Computed values

Q: What does rev-vdW-DF2 on r2SCAN+rVV10 geometries give for the reaction Si-O + H2O → Si-OH + H-O of one molecule with one Si-O bond in Si28B6P4O75 model of BPSG with three B and two P for every 14 Si (at one 1.65 Å bond picked for a low product, with the attacked Si bonded to 4 O, and the leaving O to 1 P and 1 Si at an angle of 137° to the bond) (remark: not checked against measurements; the glass is a bond-switching model)?
A: The ΔE(free molecule + empty glass → pre-reaction complex) is 0.12 eV.

Task: estimate the r2SCAN+rVV10 result for the reaction Si-F + H2 → Si-H + HF of one molecule with one Si-F bond in FSG dielectric (SiOF) with [F] = 7 at.% (Si36F8O68) (at one 1.58 Å bond picked as typical, with the attacked Si bonded to F at 1.58, O at 1.61, O at 1.61 and O at 1.61 Å, and the leaving F to 1 Si) (remark: not checked against measurements; the glass is a bond-switching model).
Answer: ΔE(free molecule + empty glass → pre-reaction complex) -0.12 eV

Q: What does r2SCAN+rVV10 give for the reaction Si-O + NH3 → Si-NH2 + H-O of one molecule with one Si-O bond in amorphous porous organosilicate (SiCOH) with a 2:3 molar ratio of methyl groups to silicon (Si27C18O45H54 structural model) (at one 1.64 Å bond picked for a low transition state, with the attacked Si bonded to 3 O and 1 C, and the leaving O to 2 Si at an angle of 131° to the bond) (remark: not checked against measurements; the glass is a bond-switching model)?
A: The ΔE(free molecule + empty glass → pre-reaction complex) is -0.36 eV.

Q: What does r2SCAN on r2SCAN+rVV10 geometries give for the reaction Si-H + H2O → Si-OH + H2 of one molecule with one Si-H bond in a-SiN:H ([H] = 20 at.%, cell composition Si44N62H26) (at one 1.48 Å bond picked as typical, with the attacked Si bonded to H at 1.48, N at 1.74, N at 1.75 and N at 1.78 Å, and the leaving H to 1 Si) (remark: not checked against measurements; the glass is a bond-switching model)?
A: The ΔE(free molecule + empty glass → pre-reaction complex) is -0.50 eV.

Task: estimate the rev-vdW-DF2 on r2SCAN+rVV10 geometries result for the reaction Si-O + NH3 → Si-NH2 + H-O of one molecule with one Si-O bond in P-doped amorphous SiO2 (PSG) with eight Si atoms for every P atom (simulation cell Si32P4O74) (at one 1.6 Å bond picked as typical, with the attacked Si bonded to 4 O, and the leaving O to 2 Si at an angle of 161° to the bond) (remark: not checked against measurements; the glass is a bond-switching model).
Answer: ΔE(free molecule + empty glass → pre-reaction complex) -0.37 eV

Task: estimate the r2SCAN on r2SCAN+rVV10 geometries result for the reaction Si-CH3 + HF → Si-F + CH4 of one molecule with one Si-CH3 bond in carbon-doped oxide (SiCOH) with one CH3 for every three Si (amorphous Si30C10O55H30 model) (at one 1.84 Å bond picked for a low transition state, with the attacked Si bonded to 3 O and 1 C, and the leaving C to 3 H and 1 Si at angles of 110°, 111° and 112° to the bond) (remark: not checked against measurements; the glass is a bond-switching model).
Answer: ΔE(free molecule + empty glass → pre-reaction complex) -0.32 eV

Task: estimate the r2SCAN on r2SCAN+rVV10 geometries result for the reaction Si-OH + H2 → Si-H + H2O of one molecule with one Si-OH bond in amorphous SiO2 (OH/Si = 1/6, modeled as Si36O75H6) (at one 1.6 Å bond picked for a low product, with the attacked Si bonded to 4 O, and the leaving O to 1 H and 1 Si at an angle of 118° to the bond) (remark: not checked against measurements; the glass is a bond-switching model).
Answer: ΔE(free molecule + empty glass → pre-reaction complex) -0.04 eV

Task: estimate the r2SCAN on r2SCAN+rVV10 geometries result for the reaction Si-CH3 + HF → Si-F + CH4 of one molecule with one Si-CH3 bond in hydrogenated amorphous silicon carbonitride (SiCN:H) with 39% H (modelled as Si36N22C28H54) (at one 1.86 Å bond picked as typical, with the attacked Si bonded to 3 N and 1 C, and the leaving C to 3 H and 1 Si at angles of 109°, 112° and 113° to the bond) (remark: not checked against measurements; the glass is a bond-switching model).
Answer: ΔE(free molecule + empty glass → pre-reaction complex) -0.37 eV

Q: What does PBE0-D3(BJ) on r2SCAN+rVV10 geometries give for the reaction Si-O + HCl → Si-Cl + H-O of one molecule with one Si-O bond in glassy Si2N2O (at one 1.63 Å bond picked for a low transition state and for a low product, with the attacked Si bonded to 3 O and 1 N, and the leaving O to 2 Si at an angle of 120° to the bond) (remark: not checked against measurements; a learned potential made the glass)?
A: The ΔE(free molecule + empty glass → pre-reaction complex) is -0.08 eV.

Task: estimate the r2SCAN+rVV10 result for the reaction Hf-O + NH3 → Hf-NH2 + H-O of one molecule with one Hf-O bond in amorphous HfSiO4 (at one 2.07 Å bond picked as typical, with the attacked Hf bonded to 6 O, and the leaving O to 1 Si and 2 Hf at angles of 100° and 141° to the bond) (remark: not checked against measurements; a learned potential made the glass; the search is unsure in glasses with a metal).
Answer: ΔE(free molecule + empty glass → pre-reaction complex) -0.42 eV

Task: estimate the r2SCAN+rVV10 result for the reaction Si-O + HF → Si-F + H-O of one molecule with one Si-O bond in glassy Zn2SiO4 (at one 1.63 Å bond picked as typical, with the attacked Si bonded to 4 O, and the leaving O to 1 Si and 2 Zn at angles of 122° and 129° to the bond) (remark: not checked against measurements; a learned potential made the glass; other bonds change too; the search is unsure in glasses with a metal; the molecule is no longer intact at the start).
Answer: ΔE(free molecule + empty glass → pre-reaction complex) 1.15 eV

Q: What does r2SCAN+rVV10 give for the reaction Si-Si + HF → Si-F + H-Si of one molecule with one Si-Si bond in glassy SiO_x at x = 1.5 (Si44O66 structural model) (at one 2.34 Å bond picked as typical, with the attacked Si bonded to 2 O and 2 Si, and the leaving Si to 4 Si at angles of 96°, 97° and 104° to the bond) (remark: not checked against measurements; the glass is a bond-switching model)?
A: The ΔE(free molecule + empty glass → pre-reaction complex) is -0.13 eV.

Task: estimate the PBE0-D3(BJ) on r2SCAN+rVV10 geometries result for the reaction Si-O + H2O → Si-OH + H-O of one molecule with one Si-O bond in glassy Si4O5N2 (at one 1.65 Å bond picked for a low transition state, with the attacked Si bonded to 2 O and 2 N, and the leaving O to 2 Si at an angle of 91° to the bond) (remark: not checked against measurements; a learned potential made the glass).
Answer: ΔE(free molecule + empty glass → pre-reaction complex) -0.28 eV

Q: What does r2SCAN+rVV10 give for the reaction Si-C + H2O → Si-OH + H-C of one molecule with one Si-C bond in amorphous SiOCN with 11 at.% H (Si40O40N18C10H14 model) (at one 1.86 Å bond picked as typical, with the attacked Si bonded to 2 O, 1 N and 1 C, and the leaving C to 2 H and 2 Si at angles of 109°, 110° and 112° to the bond) (remark: not checked against measurements; the glass is a bond-switching model)?
A: The ΔE(free molecule + empty glass → pre-reaction complex) is -0.80 eV.

Task: estimate the r2SCAN on r2SCAN+rVV10 geometries result for the reaction Si-H + H2 → Si-H + H2 of one molecule with one Si-H bond in a-SiC:H (42 at.% H, Si40C44H60) (at one 1.47 Å bond picked for a low transition state, with the attacked Si bonded to 1 H and 3 C, and the leaving H to 1 Si) (remark: not checked against measurements; the glass is a bond-switching model).
Answer: ΔE(free molecule + empty glass → pre-reaction complex) 0.11 eV

Q: What does rev-vdW-DF2 on r2SCAN+rVV10 geometries give for the reaction Si-N + NH3 → Si-NH2 + H-N of one molecule with one Si-N bond in silicon-rich hydrogenated amorphous silicon nitride (SiN:H) with 13% H (modelled as Si52N56H16) (at one 1.71 Å bond picked as typical, with the attacked Si bonded to 1 H and 3 N, and the leaving N to 3 Si at angles of 115° and 118° to the bond) (remark: not checked against measurements; the glass is a bond-switching model; other bonds change too; includes a lasting rearrangement of the glass)?
A: The ΔE(free molecule + empty glass → pre-reaction complex) is 0.68 eV.

Task: estimate the r2SCAN+rVV10 result for the reaction Si-O + H2S → Si-SH + H-O of one molecule with one Si-O bond in glassy SiO2 (at one 1.62 Å bond picked as typical, with the attacked Si bonded to 4 O, and the leaving O to 2 Si at an angle of 128° to the bond) (remark: not checked against measurements; a learned potential made the glass).
Answer: ΔE(free molecule + empty glass → pre-reaction complex) 0.47 eV

Q: What does PBE0-D3(BJ) on r2SCAN+rVV10 geometries give for the reaction Si-O + NH3 → Si-NH2 + H-O of one molecule with one Si-O bond in glassy Al2SiO5 (at one 1.61 Å bond picked for a low transition state, with the attacked Si bonded to 4 O, and the leaving O to 1 Si and 1 Al at an angle of 122° to the bond) (remark: not checked against measurements; a learned potential made the glass; other bonds change too; the search is unsure in glasses with a metal)?
A: The ΔE(free molecule + empty glass → pre-reaction complex) is -0.71 eV.

Task: estimate the r2SCAN+rVV10 result for the reaction Si-H + H2 → Si-H + H2 of one molecule with one Si-H bond in hydrogenated amorphous silicon, with 10% H (modelled as H12Si108) (at one 1.49 Å bond picked for a low transition state, with the attacked Si bonded to 2 H and 2 Si, and the leaving H to 1 Si) (remark: not checked against measurements; a learned potential made the glass; some cells of the glass have a lower form).
Answer: ΔE(free molecule + empty glass → pre-reaction complex) -0.13 eV

Q: What does PBE0-D3(BJ) on r2SCAN+rVV10 geometries give for the reaction Ta-O + HF → Ta-F + H-O of one molecule with one Ta-O bond in amorphous Ta2O5 (at one 2.01 Å bond picked for a low transition state, with the attacked Ta bonded to 5 O, and the leaving O to 3 Ta at angles of 100° and 141° to the bond) (remark: not checked against measurements; a learned potential made the glass; the search is unsure in glasses with a metal)?
A: The ΔE(free molecule + empty glass → pre-reaction complex) is -0.49 eV.

Q: What does rev-vdW-DF2 on r2SCAN+rVV10 geometries give for the reaction Si-O + H2O → Si-OH + H-O of one molecule with one Si-O bond in glassy Y2Si2O7 (at one 1.64 Å bond picked as typical, with the attacked Si bonded to 4 O, and the leaving O to 1 Si and 2 Y at angles of 97° and 124° to the bond) (remark: not checked against measurements; a learned potential made the glass; other bonds change too; the search is unsure in glasses with a metal)?
A: The ΔE(free molecule + empty glass → pre-reaction complex) is 0.17 eV.

Task: estimate the r2SCAN+rVV10 result for the reaction Si-C + H2 → Si-H + H-C of one molecule with one Si-C bond in amorphous SiBCN with 8 at.% H (Si28B24N54C8H10 model) (at one 1.9 Å bond picked as typical, with the attacked Si bonded to 2 N and 2 C, and the leaving C to 2 B and 2 Si at angles of 95°, 115° and 130° to the bond) (remark: not checked against measurements; the glass is a bond-switching model; this glass's gap and easiest reactions may be those of defects).
Answer: ΔE(free molecule + empty glass → pre-reaction complex) 2.10 eV

Task: estimate the r2SCAN on r2SCAN+rVV10 geometries result for the reaction Al-N + NH3 → Al-NH2 + H-N of one molecule with one Al-N bond in glassy AlN (at one 1.86 Å bond picked for a low transition state, with the attacked Al bonded to 4 N, and the leaving N to 4 Al at angles of 86°, 107° and 162° to the bond) (remark: not checked against measurements; a learned potential made the glass; other bonds change too; the search is unsure in glasses with a metal).
Answer: ΔE(free molecule + empty glass → pre-reaction complex) 0.21 eV

Task: estimate the r2SCAN+rVV10 result for the reaction Hf-O + H2O → Hf-OH + H-O of one molecule with one Hf-O bond in glassy Hf2Si2O5N2 (at one 2.02 Å bond picked for a low transition state, with the attacked Hf bonded to 3 O and 2 N, and the leaving O to 3 Hf at angles of 122° and 133° to the bond) (remark: not checked against measurements; a learned potential made the glass; other bonds change too; the search is unsure in glasses with a metal).
Answer: ΔE(free molecule + empty glass → pre-reaction complex) -1.84 eV